Computed values

Pa3Sb4 (I-43d) | r2SCAN | unit-cell edge length a 9.145 Å
Ti<sub>2</sub>WAl<sub>9</sub> (P4/mmm, #123), Ga substituting for Al (site 3 of 4), 1 in 18 | PBEsol | unit-cell edge length a 3.965 Å | c lattice constant 11.65 Å | average bond length at the dopant site (12 nearest neighbors) 2.800 Å | ΔV<sub>atom</sub>/V<sub>atom</sub> -0.174 %
CrReO<sub>4</sub> (P-43m, #215), N substituting for O, 3.12% N | r2SCAN | unit-cell edge length a 4.368 Å | average bond length at the dopant site (2 nearest neighbors) 1.828 Å | ΔV<sub>atom</sub>/V<sub>atom</sub> -0.551 %
alpha-Sn (Fd-3m, #227) | r2SCAN | unit-cell edge length a 6.559 Å | ρ 5.589 g/cc | average nearest-neighbour interatomic distance 2.840 Å | d<sub>min</sub> (non-H atoms only) 2.840 Å; vs measured: a = 6.47 Å (alpha, 286 K), density 5.77 g/cm³ (α (gray), 293 K)
WC-type NbN (P-6m2) | PBE | unit-cell edge length a 2.961 Å | c lattice constant 2.882 Å | ρ 8.111 g/cc | average nearest-neighbour interatomic distance 2.236 Å | minimum interatomic distance 2.236 Å; vs measured: a = 2.95 Å (WC type, Nb-rich limit of homogeneity range); NbN (cubic, Fm-3m): density 8.36 g/cm³
Fe<sub>2</sub>Co<sub>3</sub> (I4/mmm, #139) | PBE | unit-cell edge length a 2.834 Å | c lattice constant 14.15 Å | ρ 8.428 g/cc | average nearest-neighbour interatomic distance 2.432 Å | minimum interatomic distance 2.424 Å
GeSi<sub>6</sub> (P1, #1), Sn substituting for Ge (site 1 of 2), 1 in 4 | PBEsol | unit-cell edge length a 3.895 Å | length of lattice vector b 6.733 Å | c lattice constant 11.66 Å | average bond length at the dopant site (4 nearest neighbors) 2.541 Å | ΔV<sub>atom</sub>/V<sub>atom</sub> 1.574 %
InAl<sub>2</sub>PAs<sub>2</sub> (Imm2, #44) | PBE | unit-cell edge length a 4.089 Å | length of lattice vector b 4.108 Å | c lattice constant 17.43 Å
Cu<sub>3</sub>Sn<sub>2</sub>Bi (P-3m1, #164), As substituting for Sn (site 1 of 2), 8.33% As | PBE | unit-cell edge length a 4.260 Å | c lattice constant 15.38 Å | average bond length at the dopant site (6 nearest neighbors) 2.642 Å | ΔV<sub>atom</sub>/V<sub>atom</sub> -0.776 %
SnSi5C6 (P3m1), Ga substituting for Si (site 3 of 5), 5% Ga | PBE | unit-cell edge length a 3.188 Å | c lattice constant 15.76 Å | ΔV<sub>atom</sub>/V<sub>atom</sub> 0.798 %
ordered Cd<sub>0.25</sub>Zn<sub>0.75</sub>O (P3m1, #156) | PBEsol | unit-cell edge length a 3.291 Å | c lattice constant 10.88 Å
GeC (Imm2, #44) | rev-vdW-DF2 | unit-cell edge length a 2.715 Å | length of lattice vector b 3.170 Å | c lattice constant 19.80 Å | ρ 4.948 g/cc | average nearest-neighbour interatomic distance 1.852 Å | avg. interlayer spacing 9.902 Å
cuprite Cu<sub>2</sub>O, Mg substituting for Cu, 6.25% Mg | PBE | unit-cell edge length a 4.337 Å | average bond length at the dopant site (2 nearest neighbors) 1.935 Å | ΔV<sub>atom</sub>/V<sub>atom</sub> 1.944 %
MnBi<sub>2</sub>P<sub>2</sub>I<sub>2</sub> (R-3m, #166) | rev-vdW-DF2 | unit-cell edge length a 4.048 Å | c lattice constant 40.94 Å | ρ 6.762 g/cc | average nearest-neighbour interatomic distance 2.887 Å | avg. interlayer spacing 13.65 Å
SrCaCu<sub>2</sub>O<sub>4</sub> (I4/mmm, #139) | PBE | unit-cell edge length a 5.547 Å | c lattice constant 6.721 Å
ordered WS<sub>1.5</sub>Se<sub>0.5</sub> (Pmm2, #25), Sb substituting for W (site 1 of 4), 12.5% Sb | PBE+D3(BJ) | unit-cell edge length a 3.270 Å | length of lattice vector b 12.17 Å | c lattice constant 5.661 Å | average bond length at the dopant site (6 nearest neighbors) 2.546 Å | ΔV<sub>atom</sub>/V<sub>atom</sub> 4.080 %
Hf<sub>2</sub>CN (R-3m, #166), Zr substituting for Hf (next to 6 C), under -0.5% of biaxial strain in the (0001) plane ({111} on the underlying cubic axes), 25% Zr | PBEsol | unit-cell edge length a 3.206 Å | c lattice constant 31.80 Å | average bond length at the dopant site (6 nearest neighbors) 2.319 Å | ΔV<sub>atom</sub>/V<sub>atom</sub> 0.653 %
WCoSi<sub>4</sub> (P4/mmm, #123), Mn substituting for Co, 1 in 4 | PBEsol | unit-cell edge length a 3.497 Å | c lattice constant 6.814 Å | average bond length at the dopant site (8 nearest neighbors) 2.322 Å | ΔV<sub>atom</sub>/V<sub>atom</sub> -0.018 %
BSb (Fmm2, #42) | rev-vdW-DF2 | unit-cell edge length a 3.735 Å | length of lattice vector b 7.843 Å | c lattice constant 6.432 Å | ρ 4.673 g/cc | average nearest-neighbour interatomic distance 2.145 Å
β-tin Si (I4<sub>1</sub>/amd, #141) | PBEsol | unit-cell edge length a 4.800 Å | c lattice constant 2.603 Å
ordered AlTe<sub>0.5</sub>Se<sub>0.5</sub>, Sb substituting for Se in a sheet, 1 in 9 | PBEsol | unit-cell edge length a 3.931 Å | thickness between the outermost atoms 5.049 Å | average bond length at the dopant site (3 nearest neighbors) 2.638 Å | change in the in-plane area per atom 1.774 %
Mg3ZnO4 (Pmmm), In substituting for Mg (site 1 of 2), 16.7% In | PBEsol | unit-cell edge length a 3.076 Å | length of lattice vector b 4.348 Å | c lattice constant 6.131 Å | average bond length at the dopant site (6 nearest neighbors) 2.252 Å | ΔV<sub>atom</sub>/V<sub>atom</sub> 8.523 %
CuCNSe (R3m, #160) | PBEsol | unit-cell edge length a 3.990 Å | c lattice constant 16.73 Å
WS<sub>2</sub>, atomically thin sheet | r2SCAN | unit-cell edge length a 3.183 Å | average nearest-neighbour interatomic distance 2.410 Å | thickness between the outermost atoms 3.120 Å | average nearest-neighbor distance around S (CN = 3) 2.410 Å
In<sub>2</sub>Ga<sub>2</sub>Se<sub>3</sub>Te (P3m1, #156), Cl substituting for Se (site 2 of 3), 8.33% Cl | r2SCAN+D3(BJ) | unit-cell edge length a 3.974 Å | c lattice constant 16.70 Å | average bond length at the dopant site (3 nearest neighbors) 2.703 Å | ΔV<sub>atom</sub>/V<sub>atom</sub> -0.007 %
ordered MoS<sub>1.5</sub>Se<sub>0.5</sub> (P2/m, #10) | PBE+D3(BJ) | unit-cell edge length a 5.502 Å | length of lattice vector b 3.180 Å | c lattice constant 12.27 Å | ρ 5.680 g/cc | average nearest-neighbour interatomic distance 2.418 Å | β (conventional cell) 90.49 °
HfZrSnSe<sub>6</sub>, atomically thin sheet | PBEsol | unit-cell edge length a 6.519 Å | thickness between the outermost atoms 3.167 Å
ordered PdGe<sub>0.5</sub>Si<sub>0.5</sub> (Pmc2<sub>1</sub>, #26), Al substituting for Si, 1 in 8 | PBE | unit-cell edge length a 3.510 Å | length of lattice vector b 6.289 Å | c lattice constant 5.746 Å | average bond length at the dopant site (8 nearest neighbors) 2.683 Å | ΔV<sub>atom</sub>/V<sub>atom</sub> 0.182 %
Nb (Im-3m), Sn substituting for Nb, 1 in 32 | PBE | unit-cell edge length a 3.314 Å | average bond length at the dopant site (8 nearest neighbors) 2.925 Å | ΔV<sub>atom</sub>/V<sub>atom</sub> 0.403 %
NiNbO4 (P2/c) | r2SCAN | unit-cell edge length a 4.524 Å | length of lattice vector b 5.434 Å | c lattice constant 5.028 Å | ρ 5.809 g/cc | average nearest-neighbour interatomic distance 1.888 Å | β (conventional cell) 94.18 °
ordered Ga<sub>0.4</sub>Al<sub>0.6</sub>Sb (Cm, #8) | r2SCAN | unit-cell edge length a 7.552 Å | length of lattice vector b 4.360 Å | c lattice constant 17.97 Å
bcc Mo, substitutional Sn dopant, 1 in 32 | r2SCAN | unit-cell edge length a 3.163 Å | average bond length at the dopant site (8 nearest neighbors) 2.814 Å | ΔV<sub>atom</sub>/V<sub>atom</sub> 0.813 %